According to r2SCAN with a full core hole, a hydroxyl's O at interstitial H (charge +1) in non-crystalline In-Ga oxide of metal composition In:Ga = 1:1 (remark: such values missed their lab check; a learned potential made the glass; some sites include a lasting rearrangement of the glass) has an O K-edge XANES onset shift vs. the same atom without the defect (max of 32 sites) of 2.60 eV, a standard deviation (1σ) of the O K-edge absorption onset shift over 32 sites of 0.42 eV, a mean change in the O K-edge absorption threshold of each atom on introducing the defect, over the 5 O atoms bonded to 2 In of 2.11 eV, a mean change in the oxygen K-edge X-ray absorption onset energy of the same atom on introducing the defect (9 sites coordinated to 2 In and 1 Ga) of 1.90 eV, a mean change in the O K-edge absorption threshold of each atom on introducing the defect, over the 5 O atoms bonded to 3 In of 2.09 eV and a mean change in the oxygen K-edge X-ray absorption onset energy of the same atom on introducing the defect (9 sites coordinated to 1 In and 1 Ga) of 1.62 eV.
According to r2SCAN with a full core hole, an O atom (of a hydroxyl; neighbours In at 2.16 Å (which has 6 O), In at 2.25 Å (6 O), Zn at 2.26 Å (5 O), Zn at 2.45 Å (5 O); H at 0.969 Å; 0.97 Å from the defect) at interstitial H (charge +1; as a hydroxyl; nearest metals In at 2.5 Å, Zn at 2.5 Å, Zn at 2.7 Å, Zn at 2.7 Å and In at 2.7 Å) in amorphous InGaZnO4 (cooled at 270 K/ps) (remark: such values missed their lab check; a learned potential made the glass) has a chemical shift of the O K absorption edge onset vs. the same atom with the defect absent of 2.15 eV and an O K-edge XANES centroid shift (same atom, with defect minus without) of 0.90 eV.
At the LAK with a full core hole on r2SCAN geometries level, an O atom (neighbours In at 2.11 Å (which has 5 O), In at 2.12 Å (6 O), In at 2.29 Å (5 O), In at 2.57 Å (6 O); 2.57 Å from the defect) at an O vacancy (charge 0; the missing O was bonded to 3 In; nearest metals In at 1.6 Å, In at 1.9 Å, In at 2.3 Å, In at 3.3 Å and In at 3.5 Å) in non-crystalline In-Ga oxide of metal composition In:Ga = 2:1 (remark: such values missed their lab check; a learned potential made the glass) shows a chemical shift of the O K absorption edge onset vs. the same atom with the defect absent of -0.35 eV and an O K-edge XANES centroid shift (same atom, with defect minus without) of -0.10 eV.
According to LAK with a full core hole on r2SCAN geometries, an O atom (neighbours Ga at 1.93 Å (which has 4 O), Zn at 1.94 Å (4 O), Ga at 2.00 Å (3 O), Zn at 2.07 Å (4 O); 1.7 Å from the defect) at an O vacancy (charge 0; the missing O was bonded to 2 Ga and 1 Zn; nearest metals Ga at 1.4 Å, Zn at 1.8 Å, Ga at 2.0 Å, Zn at 3.1 Å and Zn at 3.2 Å) in non-crystalline Ga-Zn oxide of metal composition Ga:Zn = 1:1 (remark: such values missed their lab check; a learned potential made the glass) has a chemical shift of the O K absorption edge onset vs. the same atom with the defect absent of 0.17 eV and an O K-edge XANES centroid shift (same atom, with defect minus without) of 0.45 eV.
At the r2SCAN with half a core hole level, an O atom (of a hydroxyl; neighbours Ga at 2.00 Å (which has 4 O), In at 2.28 Å (5 O), Zn at 2.37 Å (5 O); H at 0.974 Å; 0.97 Å from the defect) at interstitial H (charge +1; as a hydroxyl; nearest metals Ga at 2.4 Å, Zn at 2.8 Å, In at 2.8 Å, In at 3.4 Å and In at 3.5 Å) in a-InGaZnO (In:Ga:Zn = 2:3:1) (remark: such values missed their lab check; a learned potential made the glass) shows a chemical shift of the O K absorption edge onset vs. the same atom with the defect absent of 2.48 eV and an O K-edge XANES centroid shift (same atom, with defect minus without) of 1.08 eV.
According to LAK with a full core hole on r2SCAN geometries, an O atom (neighbours Ga at 1.86 Å (which has 4 O), Ga at 1.89 Å (4 O), Ga at 1.98 Å (3 O); 3.29 Å from the defect) at an O vacancy (charge 0; the missing O was bonded to 2 In, 1 Ga and 1 Zn; nearest metals In at 1.7 Å, Ga at 1.8 Å, In at 2.7 Å, Zn at 2.7 Å and Ga at 3.6 Å) in a-InGaZnO (In:Ga:Zn = 3:1:2) (remark: such values missed their lab check; a learned potential made the glass) has a chemical shift of the O K absorption edge onset vs. the same atom with the defect absent of -0.65 eV and an O K-edge XANES centroid shift (same atom, with defect minus without) of -0.16 eV.
According to r2SCAN with a full core hole, an O atom (neighbours Ga at 1.83 Å (which has 4 O), Zn at 1.89 Å (3 O), In at 2.11 Å (5 O); 3.67 Å from the defect) at an O vacancy (charge +2; the missing O was bonded to 1 In and 2 Zn; nearest metals Zn at 2.0 Å, Zn at 2.4 Å, In at 2.7 Å, Ga at 3.1 Å and Ga at 3.5 Å) in a-InGaZnO (In:Ga:Zn = 1:1:2) (remark: such values missed their lab check; a learned potential made the glass) has a chemical shift of the O K absorption edge onset vs. the same atom with the defect absent of -0.16 eV and an O K-edge XANES centroid shift (same atom, with defect minus without) of 0.57 eV.
At the r2SCAN with half a core hole level, an O atom (of a hydroxyl; neighbours Ga at 1.97 Å (which has 5 O), In at 2.22 Å (6 O), In at 2.47 Å (6 O); H at 0.975 Å; 0.97 Å from the defect) at interstitial H (charge +1; as a hydroxyl; nearest metals Ga at 2.4 Å, In at 2.6 Å, Ga at 2.7 Å, Ga at 2.7 Å and In at 3.2 Å) in a-InGaZnO (In:Ga:Zn = 3:2:1) (remark: such values missed their lab check; a learned potential made the glass) shows a chemical shift of the O K absorption edge onset vs. the same atom with the defect absent of 2.40 eV and an O K-edge XANES centroid shift (same atom, with defect minus without) of 1.39 eV.
At the r2SCAN with a full core hole level, an O atom (neighbours Zn at 1.90 Å (which has 4 O), Zn at 1.97 Å (4 O), Zn at 2.01 Å (4 O), In at 2.07 Å (5 O); 2.3 Å from the defect) at an O vacancy (charge +2; the missing O was bonded to 2 In and 2 Zn; nearest metals In at 2.2 Å, Zn at 2.3 Å, Zn at 2.5 Å, In at 2.7 Å and Zn at 2.9 Å) in non-crystalline In-Zn oxide of metal composition In:Zn = 1:1 (remark: such values missed their lab check; a learned potential made the glass; includes a lasting rearrangement of the glass) shows a chemical shift of the O K absorption edge onset vs. the same atom with the defect absent of 0.42 eV and an O K-edge XANES centroid shift (same atom, with defect minus without) of -0.04 eV.
At the r2SCAN with half a core hole level, an O atom (neighbours In at 2.10 Å (which has 5 O), In at 2.11 Å (3 O), In at 2.29 Å (6 O); 2.41 Å from the defect) at an O vacancy (charge 0; the missing O was bonded to 4 In; nearest metals In at 1.7 Å, In at 2.4 Å, In at 2.5 Å, In at 2.8 Å and Zn at 3.7 Å) in non-crystalline In-Zn oxide of metal composition In:Zn = 2:1 (remark: such values missed their lab check; a learned potential made the glass; includes a lasting rearrangement of the glass) shows a chemical shift of the O K absorption edge onset vs. the same atom with the defect absent of -1.37 eV and an O K-edge XANES centroid shift (same atom, with defect minus without) of -0.24 eV.